non-spin-polarized r2SCAN+rVV10//rev-vdW-DF2 in VASP run on reaction AlH(CH3)I* → AlHI* + CH3* on θ-CuAl2(101) (remark: the same calculation in rev-vdW-DF2 missed its lab check; these minima needn't be the lowest) finished: Ea,fwd (from the adjacent pre-TS minimum) = 0.013 eV, reverse activation energy relative to the adjacent product-side local minimum = 0.185 eV
r²SCAN run on amorphous In-Ga oxide (In:Ga = 1:2), O atom (bonded to 3 In and 1 Ga; to 2 In and 1 Ga without the defect; 2.84 Å from the defect) at an O vacancy with one H 3.6 Å away (charge -1; as H on metal; the missing O was bonded to 1 In and 2 Ga; the metals nearest to the vacant site are In at 1.5 Å, Ga at 1.7 Å, In at 2.5 Å, Ga at 3.0 Å and Ga at 3.3 Å) (remark: not checked against measurements; a learned potential made the glass; metals trap two of the electrons, and in HSE06 such forms are almost never as stable as charge +1; without the cell's charged background, about 0.2 eV higher per unit of positive charge; with the core hole its sign may differ) finished: ΔEB(O 1s, initial state) with respect to the pristine-film O average = -0.29 eV, initial-state ΔBE(O 1s) vs. the same atom without the defect = -0.24 eV
rev-vdW-DF2 run on a single Bi adatom on β-Si3N4(10-10) with 4.5 NH2 and 4.5 NH per nm², unreacted with the surface (remark: the same calculation in r2SCAN+rVV10 missed its lab check) finished: binding energy relative to the free atom (positive = bound) = 0.34 eV
PBE0-D3(BJ)//ωB97X-D3(BJ) run on the gas-phase protolysis Ir(Me-amd)(CO)2 + HCl → IrCl(CO)2 + HMe-amd, HMe-amd: N,N'-dimethylacetamidine, Me-amd: N,N'-dimethylacetamidinate (remark: the same calculation in ωB97M-V missed its lab check on transition metals' reaction enthalpies) finished: H(products) − H(reactants) at 298 K = 65.2 kJ/mol
r²SCAN run on monoclinic hafnium oxide, V(Hf)–Li(i) pair, charge -1, atom: Li with 5 O at 1.94 to 2.30 Å, part of the defect finished: net Bader charge on Li in the ground state = 0.88 e
r²SCAN run on Ga-Zn-O in the amorphous phase (Ga:Zn at. ratio 2:1), Zn atom (bonded to 4 O; 3.35 Å from the defect) at interstitial H (charge -1; as a hydroxyl; nearest metals Ga at 2.5 Å, Ga at 2.5 Å, Ga at 2.6 Å, Ga at 3.0 Å and Ga at 3.1 Å) (remark: such values missed their lab check; a learned potential made the glass; metals trap two of the electrons; includes a lasting rearrangement of the glass) finished: C_Q (e²qQ/h) of ⁶⁷Zn = 16.9 MHz, EFG tensor asymmetry = 0.57
r²SCAN run on tetragonal titanium dioxide (TiO2) in No. 136, rutile type, tensile loading in the [001] direction, transverse and shear stresses relaxed (remark: past the first instability in r2SCAN) finished: ε_trans along [100] at ε_axial = +15% = -4.6 %, ε_trans along [100] at ε_axial = +17.5% = -5.1 %, ε_trans along [100] at ε_axial = +20% = -5.6 %, ε_trans along [100] at ε_axial = +22.5% = -6.1 %, ε_trans along [100] at ε_axial = +25% = -6.5 %, ε_trans along [100] at ε_axial = +27.5% = -6.9 %
r²SCAN run on interstitial H close to the a-SiO2/(010)-oriented β-Ga2O3 interface, depth of 1.6 Å in amorphous SiO2 from interface 2, 1 O neighbor(s) in charge state +1, 1 Ga neighbor(s) in charge state -1 (remark: one site in one model; shallow levels aren't counted; its depth differs with its charge) finished: favoured charge state q at EF = E_VBM of β-Ga2O3 = 1 e, stable charge with the Fermi level at the CBM of β-Ga2O3 = -1 e
HSE06 on r2SCAN geometries run on In-Ga-Zn oxide (amorphous, 4:1:1 metal atomic ratio), In atom (with a share of the trapped electrons; neighbours O at 2.13, 2.15 and 2.23 Å; nearest metal In at 2.89 Å; 2.62 Å from the defect) at interstitial H (charge -1; as a hydroxyl; nearest metals In at 2.6 Å, In at 2.7 Å, In at 2.7 Å, In at 2.7 Å and In at 2.7 Å) (remark: such values missed their lab check, which had only other elements; a learned potential made the glass; the structure isn't a minimum in HSE06; it may ionize in a larger cell; metals trap two of the electrons, and in HSE06 such forms are almost never as stable as charge +1) finished: C_Q(¹¹⁵In) = -201 MHz, EFG tensor asymmetry = 0.69
r2SCAN+rVV10 run on hydroxylated wurtzite ZnO(0001), with 5.6 bridging OH per nm², etch step *Zn + *OH + HF(g) + H2O(g) → *Zn-F + H2O(g) + H2O(g) (HF turning OH into H2O, with H2O as the proton's relay), 1.08 nm² cell (remark: other bonds change too; the polar slab has an unscreened field; the saddle covers only a later part of the step) finished: Zn-F distance at the transition state (a bond that the reaction forms) = 2.20 Å, transition-state O-H distance, shorter of the two bonds made = 0.98 Å, transition-state O-H distance, longer of the two bonds made = 0.98 Å, scissile F–H bond length in the transition structure = 1.82 Å, scissile O–H bond length in the transition structure = 1.84 Å, O-Zn distance at the transition state (a bond that the reaction breaks, shortest of 3) = 2.07 Å
a mean-field microkinetic model on r2SCAN+rVV10//rev-vdW-DF2 (worse than guessing on published processes) run on plasma-free ALD of TiSi2 on Si/Ti-terminated C54-phase TiSi2(131), with axes a < b < c, using Ti(N(CH3)2)4 followed by Si3H8, doses: 10 Pa for 2 s then 100 Pa for 10 s, with 5 s purges (remark: this model missed its lab check; the model has no sink for the precursor's carbon, so any that stays limits growth; saturation is unsure, as dense layers rebuild the surface; no growth of TiSi2, with solid C favoured; that may be false, as this functional puts deposition too far uphill) finished: net areal density of Si atoms added per cycle at 200 °C = 0.00 atoms/nm², net areal density of Ti atoms added per cycle at 200 °C = 0.00 atoms/nm², net areal density of Si atoms added per cycle at 400 °C = 0.0072 atoms/nm², net areal density of Ti atoms added per cycle at 400 °C = 0.00 atoms/nm²
DD-PBE0 on HSE06 geometries run on α-germanium, N(Ge)–V(Ge) pair, at the measured lattice, charge 0, spin 1/2, about Cs symmetry, nucleus: N with 3 Ge at 1.94 to 1.95 Å, part of the defect, 4.35 Å from the atom with the most spin (remark: probably depends on the cell's size; sensitive to the k-mesh) finished: ¹⁴N isotropic hyperfine coupling constant = 0.07 MHz, dipolar hyperfine coupling T of ¹⁴N (A∥ = A_iso + 2T) = 0.13 MHz, ¹⁴N NQCC = -4.20 MHz, net spin within the atom's Voronoi cell = 0.004 electrons
GGA-PBEsol run on hexagonal zinc sulfide (ZnS) in No. 186, wurtzite-type, stretched along [2-1-10] with transverse and shear stresses relaxed to zero finished: true stress in tension at 30% strain = 11.1 GPa
r2SCAN+rVV10 run on amorphous Hf2Si2O5N2, reaction Si-O + HCl → Si-Cl + H-O of one molecule with one Si-O bond, at one 1.7 Å bond picked as typical, with the attacked Si bonded to 3 O and 1 N, and the leaving O to 2 Si and 1 Hf at angles of 121° and 127° to the bond, in the product (remark: a learned potential made the glass; other bonds change too; the molecule splits at another bond first) finished: r(Si_attacked–O_leaving) = 3.31 Å, distance between the attacked Si and the Cl of the molecule = 2.16 Å, d(Cl_molecule–H_transferred) = 2.79 Å, internuclear distance r from the migrating H to the leaving-group O = 0.99 Å
LAK on r2SCAN geometries run on Ga-Zn-O in the amorphous phase (Ga:Zn at. ratio 1:1), Ga atom (with a share of the trapped electrons; neighbours O at 1.86, 1.91 and 1.93 Å; nearest metal Zn at 2.43 Å; 1.45 Å from the defect) at an O vacancy (charge 0; the missing O was bonded to 1 Ga and 2 Zn; nearest metals Ga at 1.4 Å, Zn at 1.5 Å, Zn at 1.8 Å, Ga at 3.3 Å and Ga at 3.4 Å) (remark: such values missed their lab check; a learned potential made the glass) finished: NQCC C_Q for Ga-71 = -23.5 MHz, EFG tensor asymmetry = 0.34
HSE run on HfZrO4 in Pc, Mg on Hf's site next to Ta on Hf's site, polar orthorhombic phase, Hf and Zr in alternate (001) planes, charge 0, spin 1/2, about C1 symmetry finished: sum of Hf atomic spin populations = -0.01 electrons, sum of Mg atomic spin populations = 0.00 electrons, sum of O atomic spin populations = 1.03 electrons, sum of Ta atomic spin populations = 0.00 electrons, sum of Zr atomic spin populations = -0.02 electrons